Simulation summary

* rubidium potassium tantalum oxide RbK₂TaO₈ (I-4, tetragonal): GGA-PBEsol Hill shear modulus 15.13 GPa, Hill-averaged Young's modulus 39.47 GPa, highest zone-center phonon frequency of the computed cell 902.5 1/cm, mixing enthalpy with respect to I-42m K₃TaO₈ and I-42m Rb₃TaO₈ 2.371 meV atom⁻¹, VRH Poisson's ratio 0.304, longitudinal wave speed cL in a polycrystal 3.568 km/s
* barium strontium tin oxide Ba₂SrSn₃O₉ (P-3m1, trigonal): rigid-ion Morse (force field) Hill shear modulus 91.87 GPa, Hill-averaged Young's modulus 229.9 GPa, c11 278.8 GPa, c12 93.20 GPa, c13 91.13 GPa, c33 279.2 GPa
* MoFePtNi (P4mm): PET-OMat-S (machine-learned potential) Hill shear modulus 100.4 GPa, Hill-averaged Young's modulus 261.6 GPa, c11 400.6 GPa, c12 81.66 GPa, c13 177.8 GPa, c33 308.7 GPa
* Fe2CoNi (P4/mmm): MEAM (force field) (remark: doubtful: the cell is unstable against strain in DFT) Hill shear modulus 57.41 GPa, Hill-averaged Young's modulus 156.9 GPa, c11 211.6 GPa, c12 191.9 GPa, c13 183.5 GPa, c33 226.5 GPa